DFT results

Task: estimate the DFT-LDA result for ordered AgBr0.75Cl0.25 (Pm-3m).
Answer: formation energy referenced to the Fm-3m phases of AgCl and AgBr 6.889 meV per atom

Task: estimate the B3LYP result for ordered AgBr0.5Cl0.5 (P4/mmm) (remark: doubtful: it includes the strain energy of another functional's geometry).
Answer: formation energy referenced to the Fm-3m phases of AgCl and AgBr 4.410 meV per atom